DFT results

RbAgNdCl5 [#15] was studied in r2SCAN+rVV10, where its electron effective mass m_n* (density of states) equals 0.80 m_e, its effective DOS N_c (T = 300 K) equals 1.8e+19 cm⁻³, its CB1–CB2 separation equals 0.22 eV, its hole mass equals 3.9 m_e, its valence band DOS mass equals 3.0 m_e and its effective DOS N_v (T = 300 K) equals 1.3e+20 cm⁻³.

K3NaP2O6F2 [#164] was studied in r2SCAN meta-GGA, where its electron effective mass m_n* (density of states) equals 0.53 m_e, its effective DOS N_c (T = 300 K) equals 9.7e+18 cm⁻³, its CB1–CB2 separation equals 2.73 eV, its hole mass equals 3.0 m_e, its valence band DOS mass equals 4.7 m_e and its effective DOS N_v (T = 300 K) equals 2.6e+20 cm⁻³.

Cs3GaAs2 [#14] was studied in r2SCAN+rVV10, where its electron effective mass m_n* (density of states) equals 0.30 m_e, its effective DOS N_c (T = 300 K) equals 4e+18 cm⁻³, its CB1–CB2 separation equals 0.30 eV, its hole mass equals 4.1 m_e, its valence band DOS mass equals 3.7 m_e and its effective DOS N_v (T = 300 K) equals 1.8e+20 cm⁻³.

Within r2SCAN meta-GGA, Cu3O2(BO3) [P21/c] is found to have an electron effective mass m_n* (density of states) of 3.2 m_e, an effective DOS N_c (T = 300 K) of 1.4e+20 cm⁻³, an energy separation to the next conduction band of the same spin of 0.14 eV, a hole mass of 2.3 m_e, a valence band DOS mass of 3.3 m_e and an effective DOS N_v (T = 300 K) of 1.5e+20 cm⁻³.

scheelite-type NaNdMo2O8 was studied in r2SCAN meta-GGA, where its electron effective mass m_n* (density of states) equals 3.8 m_e, its effective DOS N_c (T = 300 K) equals 1.8e+20 cm⁻³, its CB1–CB2 separation equals 0.28 eV, its hole mass equals 3.5 m_e, its valence band DOS mass equals 6.6 m_e and its effective DOS N_v (T = 300 K) equals 4.2e+20 cm⁻³.

MnAl2Te4 [#121] was studied in r2SCAN+rVV10, where its electron effective mass m_n* (density of states) equals 0.66 m_e, its effective DOS N_c (T = 300 K) equals 1.3e+19 cm⁻³, its energy separation to the next conduction band of the same spin equals 0.43 eV, its hole mass equals 1.0 m_e, its valence band DOS mass equals 2.4 m_e and its effective DOS N_v (T = 300 K) equals 9.1e+19 cm⁻³.

Sr2RhSbO6 [#14] was studied in r2SCAN meta-GGA, where its electron effective mass m_n* (density of states) equals 3.0 m_e, its effective DOS N_c (T = 300 K) equals 1.3e+20 cm⁻³, its CB1–CB2 separation equals 0.00 eV, its hole mass equals 2.1 m_e, its valence band DOS mass equals 4.0 m_e and its effective DOS N_v (T = 300 K) equals 2e+20 cm⁻³.

Within r2SCAN+rVV10, BaAs3 [#14] is found to have an electron effective mass m_n* (density of states) of 1.4 m_e, an effective DOS N_c (T = 300 K) of 4.3e+19 cm⁻³, a CB1–CB2 separation of 0.00 eV, a hole mass of 1.1 m_e, a valence band DOS mass of 3.2 m_e and an effective DOS N_v (T = 300 K) of 1.5e+20 cm⁻³.

Within r2SCAN meta-GGA, NH4ZrSnF7 [Pmna] is found to have an electron effective mass m_n* (density of states) of 12 m_e, an effective DOS N_c (T = 300 K) of 1e+21 cm⁻³, a CB1–CB2 separation of 0.00 eV, a hole mass of 4.8 m_e, a valence band DOS mass of 4.6 m_e and an effective DOS N_v (T = 300 K) of 2.4e+20 cm⁻³.

BaZn2(PO4)2 [#14] was studied in r2SCAN meta-GGA, where its electron effective mass m_n* (density of states) equals 0.50 m_e, its effective DOS N_c (T = 300 K) equals 8.8e+18 cm⁻³, its CB1–CB2 separation equals 1.44 eV, its hole mass equals 47 m_e, its valence band DOS mass equals 22 m_e and its effective DOS N_v (T = 300 K) equals 2.6e+21 cm⁻³.

C8H18N3OP [#2] was studied in r2SCAN+rVV10, where its electron effective mass m_n* (density of states) equals 2.4 m_e, its effective DOS N_c (T = 300 K) equals 9.3e+19 cm⁻³, its CB1–CB2 separation equals 0.35 eV, its hole mass equals 17 m_e, its valence band DOS mass equals 11 m_e and its effective DOS N_v (T = 300 K) equals 9.1e+20 cm⁻³.

BaCa2Bi2 [#164] was studied in r2SCAN+rVV10, where its electron effective mass m_n* (density of states) equals 1.4 m_e, its effective DOS N_c (T = 300 K) equals 4e+19 cm⁻³, its CB1–CB2 separation equals 0.99 eV, its hole mass equals 0.75 m_e, its valence band DOS mass equals 1.2 m_e and its effective DOS N_v (T = 300 K) equals 3.2e+19 cm⁻³.

Na2HfGeTe4 [P2/m] was studied in r2SCAN+rVV10, where its electron effective mass m_n* (density of states) equals 1.2 m_e, its effective DOS N_c (T = 300 K) equals 3.2e+19 cm⁻³, its CB1–CB2 separation equals 1.02 eV, its hole mass equals 0.31 m_e, its valence band DOS mass equals 0.44 m_e and its effective DOS N_v (T = 300 K) equals 7.3e+18 cm⁻³.

NbCoRuSn [F-43m] was studied in r2SCAN meta-GGA, where its electron effective mass m_n* (density of states) equals 0.51 m_e, its effective DOS N_c (T = 300 K) equals 9.2e+18 cm⁻³, its energy separation to the next conduction band of the same spin equals 0.36 eV, its energy distance to the bottom of the conduction band of opposite spin equals 0.13 eV, its hole mass equals 1.4 m_e and its valence band DOS mass equals 6.4 m_e.

Within r2SCAN meta-GGA, Sr2NpTiO6 [#12] is found to have an electron effective mass m_n* (density of states) of 3.8 m_e, an effective DOS N_c (T = 300 K) of 1.9e+20 cm⁻³, an energy separation to the next conduction band of the same spin of 0.04 eV, a hole mass of 9.5 m_e, a valence band DOS mass of 14 m_e and an effective DOS N_v (T = 300 K) of 1.3e+21 cm⁻³.

zinc-blende manganese telluride was studied in r2SCAN+rVV10, where its electron effective mass m_n* (density of states) equals 1.3 m_e, its effective DOS N_c (T = 300 K) equals 3.7e+19 cm⁻³, its energy separation to the next conduction band of the same spin equals 0.29 eV, its hole mass equals 3.7 m_e, its valence band DOS mass equals 9.2 m_e and its effective DOS N_v (T = 300 K) equals 7e+20 cm⁻³. In experiments on MnTe (hexagonal, P63/mmc), the hole mass is 0.47 m_e (5e+19 carriers per cm³, 77 to 240 K, p-type, from thermopower).

C4H6N4O3S2 [#2] was studied in r2SCAN+rVV10, where its electron effective mass m_n* (density of states) equals 3.5 m_e, its effective DOS N_c (T = 300 K) equals 1.7e+20 cm⁻³, its CB1–CB2 separation equals 0.16 eV, its hole mass equals 12 m_e, its valence band DOS mass equals 9.5 m_e and its effective DOS N_v (T = 300 K) equals 7.3e+20 cm⁻³.

Within r2SCAN+rVV10, CuZrI6 [#5] is found to have an electron effective mass m_n* (density of states) of 4.7 m_e, an effective DOS N_c (T = 300 K) of 2.6e+20 cm⁻³, an energy separation to the next conduction band of the same spin of 1.58 eV, a hole mass of 3.2 m_e, a valence band DOS mass of 3.2 m_e and an effective DOS N_v (T = 300 K) of 1.4e+20 cm⁻³.

Within r2SCAN+rVV10, C8H8Cl2O4S [#2] is found to have an electron effective mass m_n* (density of states) of 8.7 m_e, an effective DOS N_c (T = 300 K) of 6.4e+20 cm⁻³, a CB1–CB2 separation of 0.02 eV, a hole mass of 34 m_e, a valence band DOS mass of 18 m_e and an effective DOS N_v (T = 300 K) of 1.9e+21 cm⁻³.

Within r2SCAN meta-GGA, FeGeOS [#29] is found to have an electron effective mass m_n* (density of states) of 9.7 m_e, an effective DOS N_c (T = 300 K) of 7.6e+20 cm⁻³, an energy separation to the next conduction band of the same spin of 0.00 eV, a hole mass of 16 m_e, a valence band DOS mass of 7.7 m_e and an effective DOS N_v (T = 300 K) of 5.4e+20 cm⁻³.

calcium thorium phosphate (CaTh(PO4)2) [#2] was studied in r2SCAN meta-GGA, where its electron effective mass m_n* (density of states) equals 17 m_e, its effective DOS N_c (T = 300 K) equals 1.7e+21 cm⁻³, its CB1–CB2 separation equals 0.00 eV, its hole mass equals 5.2 m_e, its valence band DOS mass equals 9.7 m_e and its effective DOS N_v (T = 300 K) equals 7.6e+20 cm⁻³.

Within r2SCAN meta-GGA, SrBi15Ti12O48 [#1] is found to have an electron effective mass m_n* (density of states) of 1.9 m_e, an effective DOS N_c (T = 300 K) of 6.5e+19 cm⁻³, an energy separation to the next conduction band of the same spin of 2.47 eV, an energy distance to the bottom of the conduction band of opposite spin of 2.47 eV, a hole mass of 3.3 m_e and a valence band DOS mass of 2.4 m_e.

Ac(SeO4)Cl [#12] was studied in r2SCAN meta-GGA, where its electron effective mass m_n* (density of states) equals 0.86 m_e, its effective DOS N_c (T = 300 K) equals 2e+19 cm⁻³, its CB1–CB2 separation equals 0.66 eV, its hole mass equals 2.2 m_e, its valence band DOS mass equals 10 m_e and its effective DOS N_v (T = 300 K) equals 8.1e+20 cm⁻³.

NaGdCr2O8 [#119] was studied in r2SCAN meta-GGA, where its electron effective mass m_n* (density of states) equals 0.76 m_e, its effective DOS N_c (T = 300 K) equals 1.7e+19 cm⁻³, its energy separation to the next conduction band of the same spin equals 0.41 eV, its energy distance to the bottom of the conduction band of opposite spin equals 0.08 eV, its hole mass equals 5.3 m_e and its valence band DOS mass equals 6.0 m_e.